r²SCAN ΔSCF gives a Ga atom (neighbours O at 1.83, 1.85 and 1.93 Å; H at 1.55 Å; nearest metal Ga at 2.73 Å; 1.55 Å from the defect) at an O vacancy holding one H (charge +1; as H on metal; the missing O was bonded to 3 In and 1 Ga; nearest metals Ga at 1.9 Å, In at 2.5 Å, In at 2.5 Å, In at 2.6 Å and Ga at 3.3 Å) in InGaZnO4 in a low-density amorphous state at 5.53 g/cm³ (remark: not checked against measurements; a learned potential made the glass; without the cell's charged background, about 0.2 eV higher per unit of positive charge) a XPS chemical shift ΔEb of the Ga 2p level relative to its mean in the defect-free film of 0.32 eV.

r²SCAN+rVV10 predicts that the reaction O-H* + Si(nPr)Cl3 → O-Si(nPr)Cl2* + HCl (Si(nPr)Cl3 = trichloro(propyl)silane) on SiOCH, modeled as methylated amorphous SiO2 with 2.8 Si-CH3 and 1.4 OH per nm² (1.45 nm² supercell) (remark: one patch of a glass that a learned potential made; the slab may have a lower form) has a newly formed Si-O bond length in the product of 1.62 Å.